Computed values

HSE06+D3(BJ) run on ordered HfSe₀.₅S₁.₅ (#6) finished: theoretical energy band gap = 1.3 eV
HSEsol run on Ti2Rh3Cu, (10-10) film, about 7 Å thick ({211} on the underlying cubic axes), with Ag for the outermost Cu finished: theoretical energy band gap = 0.0 eV